At the HSE06 level, O_i point defect near the interface of a-La₂O₃ on a-SiO₂ (in amorphous La₂O₃, 3.3 Å away from interface 1, relaxed coordination 3 × La + 1 × O in charge state 0 and 4 × La in charge state -2) (remark: one site in one model; the defect moves or rebonds away from this site; not converged with the cell's size; this method missed its lab check) shows a transition level above valence band of amorphous La2O3 (0/-2) of 1.76 eV, a transition level below conduction band of amorphous La2O3 (0/-2) of 2.96 eV, a transition level above valence band of amorphous SiO2 (0/-2) of 3.87 eV and a transition level below conduction band of amorphous SiO2 (0/-2) of 3.60 eV.